Formula & Space group & Theory & Formation energy [eV per atom] \\
\hline
Li2 Mg2 Si1 Sr2 Te3 & P$\bar{3}$m1, no. 164 & r2SCAN meta-GGA & -1.21 \\
Pt1 Sc2 Si6 & Cmmm, no. 65 & r2SCAN meta-GGA & -0.50 \\